Computed values

Calculations on GeN in P-1 with r2SCAN meta-GGA yield a formation energy per atom of -0.1 eV/atom.
Calculations on Cs5Ca10Br2Cl2F21 in C2, monoclinic with r2SCAN meta-GGA yield a bulk modulus B of 49 GPa.